[an optimally tuned hybrid (PBE-based)] Bi₂RbF₇ [#12]: optimally tuned short-range exact-exchange fraction = 37.0 %, position variance ⟨r²⟩ − ⟨r⟩² of the tuning Wannier function = 0.56 Å²
[an optimally tuned hybrid (PBE-based)] cubic perovskite SnCsCl₃: optimally tuned short-range exact-exchange fraction = 41.1 %, position variance ⟨r²⟩ − ⟨r⟩² of the tuning Wannier function = 1.41 Å²
[an optimally tuned hybrid (PBE-based)] half-Heusler CdLiP: optimally tuned short-range exact-exchange fraction = 20.4 %, position variance ⟨r²⟩ − ⟨r⟩² of the tuning Wannier function = 3.95 Å²
[an optimally tuned hybrid (PBE-based)] NaTl2InF6 [Fm-3m]: optimally tuned short-range exact-exchange fraction = 62.9 %, position variance ⟨r²⟩ − ⟨r⟩² of the tuning Wannier function = 1.84 Å²
[an optimally tuned hybrid (PBE-based)] rock-salt BaSe [Fm-3m]: optimally tuned short-range exact-exchange fraction = 38.8 %, position variance ⟨r²⟩ − ⟨r⟩² of the tuning Wannier function = 2.85 Å²
[an optimally tuned hybrid (PBE-based)] Cu₃PSeS₃ [#31]: optimally tuned short-range exact-exchange fraction = 24.6 %, position variance ⟨r²⟩ − ⟨r⟩² of the tuning Wannier function = 3.89 Å²
[an optimally tuned hybrid (PBE-based)] LiKSb₂O₆ [#162]: optimally tuned short-range exact-exchange fraction = 26.7 %, position variance ⟨r²⟩ − ⟨r⟩² of the tuning Wannier function = 0.88 Å²
[an optimally tuned hybrid (PBE-based)] CsPbBr3 [P4/mbm]: optimally tuned short-range exact-exchange fraction = 44.2 %, position variance ⟨r²⟩ − ⟨r⟩² of the tuning Wannier function = 1.99 Å²
[an optimally tuned hybrid (PBE-based)] BaIBr [Pnma]: optimally tuned short-range exact-exchange fraction = 46.5 %, position variance ⟨r²⟩ − ⟨r⟩² of the tuning Wannier function = 2.62 Å²
[an optimally tuned hybrid (PBE-based)] vacancy-ordered double perovskite PdRb₂Cl₆: optimally tuned short-range exact-exchange fraction = 36.5 %, position variance ⟨r²⟩ − ⟨r⟩² of the tuning Wannier function = 2.95 Å²
[an optimally tuned hybrid (PBE-based)] ordered Cs₀.₇₅Rb₀.₂₅Pb [#31]: optimally tuned short-range exact-exchange fraction = 24.9 %, position variance ⟨r²⟩ − ⟨r⟩² of the tuning Wannier function = 8.83 Å²
[an optimally tuned hybrid (PBE-based)] ordered Sr₀.₂₅Ca₀.₇₅S [#221]: optimally tuned short-range exact-exchange fraction = 35.6 %, position variance ⟨r²⟩ − ⟨r⟩² of the tuning Wannier function = 2.18 Å²
[an optimally tuned hybrid (PBE-based)] LiSbO₃ [#148]: optimally tuned short-range exact-exchange fraction = 26.9 %, position variance ⟨r²⟩ − ⟨r⟩² of the tuning Wannier function = 0.91 Å²
[an optimally tuned hybrid (PBE-based)] NbLa₂SiN₅ [#46]: optimally tuned short-range exact-exchange fraction = 14.3 %, position variance ⟨r²⟩ − ⟨r⟩² of the tuning Wannier function = 2.20 Å²
[an optimally tuned hybrid (PBE-based)] Sr₂SiS₄ [#40]: optimally tuned short-range exact-exchange fraction = 34.7 %, position variance ⟨r²⟩ − ⟨r⟩² of the tuning Wannier function = 2.13 Å²
[an optimally tuned hybrid (PBE-based)] Rb2SiF6 [Fm-3m]: optimally tuned short-range exact-exchange fraction = 48.0 %, position variance ⟨r²⟩ − ⟨r⟩² of the tuning Wannier function = 3.42 Å²